Simulation summary

HSE06 gives a vacant Si site near the SiO₂/Si(001) interface (structural model 3) (4.9 Å deep on the Si side of interface 1, 4 Si bonds at the site) (remark: one site in one model; a nearby site is lower; a lower state of another sort isn't counted; this method missed its lab check; includes rebonding) a vertical level above valence band of Si (charge -1 to -2) of 1.33 eV, a relaxation energy after the vertical transition (charge -1 to -2) of 0.51 eV, a vertical level above valence band of Si (charge -2 to -1) of 0.82 eV, a relaxation energy after the vertical transition (charge -2 to -1) of -0.01 eV and a mass-weighted displacement ΔQ between the charge states (-1/-2) of 6.1 amu^½ Å.